Calculated properties

[HSE12+SOC] Rn (space group Fm-3m): theoretical minimum direct band gap = 5.203 eV, median ħω of optical transitions = 9.421 eV